Simulation summary

Within r²SCAN, boron displaced off-center from the tantalum lattice site in tantalum disilicide (TaSi2) (P6_222, No. 180) (remark: not checked against measurements; only metastable, as the same atoms are lower as a pair) is found to have a formation energy relative to that of B's most stable site (extreme Si-rich limit, where a native defect costs no energy) of 0.93 eV.